Sr2Ge2S5 (space group No. 14)
functional: r²SCAN
m* of holes at 20° from the a-axis: 1.2 m₀
hole effective mass at 20° from the normal to the ab plane: 1.4 m₀
hole effective mass along the b axis: 5.8 m₀

Sr5Si2N6 (space group No. 15)
functional: r²SCAN
m* of holes at 17° from the a-axis: 0.72 m₀
hole effective mass at 17° from the normal to the ab plane: 2.2 m₀
hole effective mass along the b axis: 4.5 m₀